β-Si3N4(0001) with 6.0 NH2 and 6.0 NH per nm², band of the rock of NH2 bonded to Hf and Si (mixed with the twist of NH2 bonded to Hf and Si; one mode per cell) at the reacting site after the step N-H* + HfCl4 → N-HfCl3* + HCl, 1.5 nm² cell
functional: rev-vdW-DF2
remark: not checked against measurements; the product may have lower forms
absolute IR intensity A per cell (E-field perpendicular to the surface): 0.1 km/mol

α-cristobalite SiO₂(101) slab bearing 4.9 single silanols (≡Si-OH) per square nanometer of surface, band of the O-H stretch of hydrogen-bonded OH bonded to Si (the highest in wavenumber of 3 such; one mode per cell) at the reacting site after the step O-H* + Si(nPr)(OMe)3 → O-Si(OMe)3* + C3H8, 1.6 nm² cell
functional: rev-vdW-DF2
remark: not checked against measurements; the product may have lower forms
absolute IR intensity A per cell (E-field perpendicular to the surface): 10 km/mol